First-principles data

We ran r2SCAN+rVV10 on the etch step *MoO + *F → MoOF(g) (the Mo is an adatom, and takes F from the terrace) on Mo(110) + 0.9 F nm⁻² (terrace) (1.12 nm² supercell) and found that its interatomic Mo-F distance in the activated complex (bond made by the reaction) is 2.49 angstrom, its r‡(Mo-F), shorter of two cleaved bonds is 2.40 angstrom, its Mo-F interatomic distance at the saddle point, longer of two bonds the reaction breaks is 4.35 angstrom and its ν_imag of the transition state (lower bound) is 136 cm-1.